DFT results

Compound	Symmetry	Case	Theory	Remark	Result	observed
Zr₆CN₅	No. 12	+0.5% (010) biaxial strain	PBE	-	V/N 12.4 A^3/atom	-
B1 ZnO	-	-	GW (G0W0@PBE)	-	theoretical bandgap 1.85 eV	ZnO (phase not stated): band gap 3.2 eV (probably optical gap)
cubic perovskite SrCoO3	Pm-3m	+2% biaxial strain in the (111) plane, other dimensions held	PBEsol	-	average distance from each atom to its closest neighbor 2.072 Å; smallest first-neighbour distance of cobalt 1.917 Å; maximum distance from Co to its first-shell neighbors 1.917 Å	-
double perovskite TiLa₂MgO₆	-	sheared by +1.5% between the [010] and [100] axes	LDA	-	effective mass of electrons 2.09 m_e	-
Ge₂BiSb₃Te₈	No. 8	-	rev-vdW-DF2	-	formation energy from the elements -0.01 eV per atom	-
GaF₃	No. 167	-	PBE	-	lowest optical-branch frequency at the BZ center (negative for an imaginary mode) 119.2 cm^-1; average high-frequency dielectric constant 2.307; static refractive index n(0) averaged over directions 1.519; birefringence Δn (n_e − n_o) 0.009	refractive index 1.457 (at 589 nm)
FeGe₂	No. 69	+1% (110) biaxial strain	PBE	-	net magnetic moment μ 0.00 μB per atom	-
Tl₃SbS₃	No. 160	sheared by +4.5% between the [0001] and [11̄00] axes	GW (G0W0@PBEsol)	doubtful: the k-points may have missed a band edge, or a crossing of bands	theoretical bandgap 1.64 eV	unstrained Tl3SbS3 (R3m): band gap 1.48 eV (direct)
Ni3AgCu2Bi2	Pmm2	-1.6% uniaxial strain along [010]	PBE	-	V/N 16.3 A^3/atom	-
Mn₃MoO₈	No. 10	-2% (001) biaxial strain	PBE	-	a-axis lattice constant 4.458 Å; lattice constant b 2.812 Å; c-axis lattice parameter 9.304 Å; density 5.535 g/cc; average distance from each atom to its closest neighbor 1.894 Å; smallest first-neighbour distance of manganese 1.855 Å	-
NbReS4	-	sheet	r2SCAN	-	theoretical minimum vertical band gap 1.635 eV	-
Sn₂Hf₂SeS₇	No. 1	+0.5% (001) biaxial strain	PBEsol	-	a-axis lattice constant 5.962 Å; lattice constant b 6.399 Å; c-axis lattice parameter 6.401 Å; density 6.110 g/cc; average distance from each atom to its closest neighbor 2.549 Å; smallest first-neighbour distance of sulfur 2.505 Å	-
AlGaIn₂S₆	No. 146	-	PBE	-	effective mass of electrons 0.09 m_e	-
Sr2TiNbSe6	P4/mmm	-	PW91	-	V/N 26.3 A^3/atom	-
cubic perovskite TiBaO₃	-	-	RPBE	-	theoretical minimum vertical band gap 1.903 eV	band gap 3.41 eV (thermal gap from high-temperature equilibrium conductivity (above 600 C), conductivity minimum vs PO2)
SnPb₃O₄	No. 6	+2% (001) biaxial strain	rev-vdW-DF2	doubtful	harmonic mean of the directional hole effective masses 1.049 m_e	-